Computed values

Al2PAs (space group C2, monoclinic), neutral P monovacancy (site 1 of 3), 36-atom host supercell, chemical potentials taken from the elemental phases
functional: PBEsol
remark: doubtful
defect formation enthalpy ΔHf: 4.04 eV

Sc5As4Se (space group I4/m)
functional: PBEsol
volume: 19.8 Å³ per atom